At the HSE06 level, a chlorine-for-carbon substitution in AgBC4N4 (P-43m) (doped with 6.25% chlorine) shows a mean dopant–nearest-neighbour distance of 1.589 Å and a per-atom volume change ΔV/V0 of 3.155 %.